* Cl⁻ formation from gas-phase GaCl by electron attachment with loss of atomic Ga: CCSD(T)//ωB97X-D3(BJ) (remark: not checked against measurements) minimum energy thermochemically required for the reaction at 0 K 1.19 eV
* HfO₂ (Pca2₁) doped with Ce at 6.25% of the cation sublattice, (111) film, +2% epitaxial strain, one Hf₃₀Ce₂O₆₄ SQS supercell: r²SCAN (remark: not checked against measurements) mean static relative permittivity at constant strain 25.7, static relative permittivity ε_r along the film normal at constant strain 23.9, ε_∞ (mean) 4.84, static relative permittivity ε_r along the long axis a at constant strain 21.4, clamped static relative permittivity along b 28.2, static k value along the polar c axis at fixed strain 27.4
* clean Co(0001) vs. amorphous SiO₂ with 4.1 OH/nm², initial uptake of MoCl5 after the inhibitor acetylacetone (enol) (100 Pa; a layer with a one-molecule gap in each cell wherever it stays), precursor gas at 10 Pa: transition-state theory on rev-vdW-DF2//r2SCAN+rVV10 (no better than guessing on published processes) (remark: this method missed its lab check on sticking probabilities; first steps on ideal surfaces, not a film's selectivity; one patch of a glass that a learned potential made; the slab has a lower form; this approach missed its lab check on selectivity; uptake on Co(0001) may be too high; uptake on SiO2 may be too low) log10 of the ratio of the uptake rate on Co(0001) to that on SiO₂ at 250 °C 2.0, log10 of the ratio of the uptake rate on Co(0001) to that on SiO₂ at 400 °C 2.5, log10 of the ratio of the uptake rate on Co(0001) to that on SiO₂ at 550 °C 2.8
* dimerized Si(100)-(2×1) surface saturated with one Cl atom per dimer atom, reaction BCl3 → BCl2* + Cl* (opening one of the surface's Si-Si bonds), supercell area of 1.18 nm²: HSE06-D3(BJ)//r2SCAN+rVV10 (remark: r2SCAN+rVV10 missed its lab check on barriers) ΔE‡ (from the adsorbed state) 3.01 eV, transition-state energy relative to the separated reactants 2.72 eV
* a-WO₃ (4.1 OH/nm², model of W native oxide) vs. a-SiO₂ (4.1 OH/nm²), initial uptake of tricarbonyl(trimethylenemethane)ruthenium after the inhibitor (dimethylamino)trimethylsilane (100 Pa; a layer with a one-molecule gap in each cell wherever it stays), precursor gas at 10 Pa: transition-state theory on HSE06-D3(BJ)//r2SCAN+rVV10 (no better than guessing on published processes) (remark: r2SCAN+rVV10 missed its lab check on sticking probabilities; first steps on ideal surfaces, not a film's selectivity; one patch of a glass that a learned potential made; the limits are for a further step that takes 1 s or no time; the reference surface relaxed to a lower form; the slab has a lower form; this approach missed its lab check on selectivity; uptake on SiO2 is rough; uptake on oxidised W is rough) lower limit of the base-10 logarithm of the rate of uptake on oxidised W relative to that on SiO₂ at 250 °C 3.1, upper bound on log10(r_ox-W/r_SiO₂) at 250 °C 4.6
* NbC (space group Fm3̄m), substitutional copper impurity at the niobium site (Cu_{Nb}): PBEsol on r2SCAN geometries (remark: not checked against measurements; the ideal crystal is unstable in this method) solution energy of Cu relative to bulk Cu and bulk Nb 4.65 eV
* amorphous SiO2 with 4.1 OH per nm², band of the Si-O stretch of OH bonded to Si (mixed with the motion of the slab's own bonds; the higher in wavenumber of 2 such; one mode per cell) at the reacting site before the step O-H* + SiH2I2 → O-SiH2I* + HI, 1.5 nm² cell: GGA-PBEsol (remark: such values missed their lab check in r2SCAN+rVV10; one small patch, and a learned potential made the glass) harmonic frequency 944 cm-1
* formation of PH₂Br and InBr(OH)₂(H₂O) from Br₂ and In(OH)₂(PH₂)(H₂O) in aqueous solution, un-ionized molecules at 1 M in pure water, without explicit solvation: DLPNO-CCSD(T)/CBS//B3LYP-D4 plus ωB97M-V/SMD solvation (remark: checked against only a few measurements) ΔG_rxn at 25 °C -193.0 kJ mol⁻¹
* gaseous ZrCl3(SMe2), name: trichloro(dimethyl sulfide)zirconium: ωB97M-V//ωB97X-D3(BJ) (remark: not checked against measurements; a ground state's spin is unsure) adiabatic EA 0.95 eV
* Mo(110) with half a monolayer of O adsorbed at three-fold hollows in a (2×1) pattern, I atom (bonded to Hf, and to 3 Mo of the surface) of intact adsorbed HfI4, coverage = 0.89/nm2: PBEsol ΔSCF on r2SCAN+rVV10 geometries (remark: its lab check passed, but had no case like this) E_B(I 3d5/2) (E_F = 0, calibrated to one experimental line) 619.87 eV
* bulk solid IrF₆, 4 formula units per primitive unit cell of the Pnma molecular crystal: rev-vdW-DF2 average Ir–F bond length 1.875 Å, min. intermol. F-F dist. 2.95 Å, intermolecular d_min(Ir···F) 3.63 Å
* 0.25 ML O(hcp)/Ru(0001)-(2×2), O atom (bonded to C) of intact adsorbed CO2, coverage = 0.99/nm2: r2SCAN on r2SCAN+rVV10 geometries ground-state Bader charge of O -1.09 e, net Bader charge of the core-ionized oxygen atom, core-hole charge included -0.68 e, number of electrons gained by the adsorbate on core-hole formation from Bader analysis, which overestimates the charge transfer 0.56
* gaseous Os(OH)2, name: dihydroxoosmium: B2GP-PLYP-D3(BJ)//ωB97X-D3(BJ) (remark: not checked against measurements; includes a large, rough spin-orbit shift; a ground state's spin is unsure) electron affinity (vertical) 0.96 eV, adiabatic EA 1.51 eV
* gaseous CoBr3, name: cobalt tribromide: r2SCAN-D4//ωB97X-D3(BJ) (remark: the triplet is spin-contaminated, so the true gap may differ much) ΔE_elec(triplet − quintet) 0.98 eV
* reaction Mo((CH3)3CN)2(N(CH3)2)(NH2)* → Mo((CH3)3CN)2(HN(CH3)2)(NH)* on Mo/N-terminated β-Mo2N(001): rev-vdW-DF2 (remark: this method puts whole depositions too far uphill) reaction energy at infinite separation of the adsorbed species 1.57 eV
* α-Al₂O₃, substitutional silicon impurity at the aluminum site paired with a substitutional carbon impurity at the aluminum site (Si_{Al}–C_{Al}), charge +2, C3 symmetry, local vibrational mode: the 2nd highest of 2, mostly of atoms other than the defect's C and Si: PBEsol at r2SCAN's lattice (remark: its lab check passed, but had no case like this) ω_harm (80-site cell, 1 k-point) 1029 cm-1
* adsorbed cyclic C(CH₂CH₃)CH₂CH₂CH₂CH on the NiAl(110) surface exposing both Al and Ni: detailed balance with unit sticking on r2SCAN+rVV10//rev-vdW-DF2 (remark: the same calculation in rev-vdW-DF2 missed its lab check on binding energies) common logarithm of the desorption rate coefficient k_des in s⁻¹ at 200 °C 9.3, common logarithm of the desorption rate coefficient k_des in s⁻¹ at 300 °C 10.5, common logarithm of the desorption rate coefficient k_des in s⁻¹ at 400 °C 11.4
* the reactant complex of the gas-phase protolysis ZnCl2 + HN(CH3)2 → Zn(N(CH3)2)Cl + HCl, singlet: ωB97X-D3(BJ) separation of the hydrogen and chlorine atoms between which the reaction forms a bond 3.17 Å, Mayer bond order of the H–Cl bond formed in the reaction 0.00
* amorphous In-Ga-Zn oxide (In:Ga:Zn = 2:1:1), In atom (bonded to 5 O at 2.06 to 2.31 Å), defect-free, quenched sample 1: LAK on r2SCAN geometries (remark: such values missed their lab check, which had only other elements; a learned potential made the glass) C_Q (e²qQ/h) of ¹¹⁵In -159 MHz
* wurtzite Al₀.₆₇Sc₀.₃₃N containing 25 at.% gallium relative to total cations, relaxed lattice parameters and positions (zero stress), one Al₂₀Sc₁₆Ga₁₂N₄₈ SQS, no configurational averaging: r²SCAN piezoelectrically stiffened longitudinal sound velocity along the c axis 8.06 km s⁻¹
* gas-phase reaction CH2CCHCCH → CH2CCCCH + H: a collision-limit estimate on ωB97M(2)//PBE0-D3(BJ) with Lindemann falloff (remark: not checked against measurements) common logarithm of an upper bound to k in s⁻¹ at 300 °C, N₂ bath gas at 100 Pa -15.3
* amorphous InGaZnO4 of low density (4.75 g/cm³), Ga atom (bonded to 4 O; to 5 O without the defect; 2.20 Å from the defect) at an O vacancy (charge 0; the missing O was bonded to 1 In, 1 Ga and 2 Zn; nearest metals Zn at 2.1 Å, Ga at 2.2 Å, In at 2.3 Å, Zn at 2.4 Å and Zn at 3.0 Å): LAK on r2SCAN geometries (remark: such values missed their lab check; a learned potential made the glass) ⁷¹Ga quadrupolar coupling constant C_Q 26.9 MHz
* Ru(CH3NC(CH3)NCH2)(Me-amd)(CO)2 adsorbed on Ru/Si-terminated CsCl-type RuSi(110), Me-amd: N,N'-dimethylacetamidinate: rev-vdW-DF2 (remark: some starts fell apart, so it may be short-lived) longest C–C bond in the adsorbed species 1.51 Å, max. Ru-N bond length (adsorbate) 2.43 Å, max. Ru-C bond length (adsorbate) 2.00 Å, internal C-O bond length of the adsorbate 1.19 Å
* BN (space group F-43m), O on N's site next to O on N's site, charge 0, atom: O with 3 B at 1.47 to 1.49 Å, part of the defect: HSE06 ΔSCF on r2SCAN geometries (remark: such values missed their lab check) O 1s core-level shift with respect to O_N in the +1 charge state -2.19 eV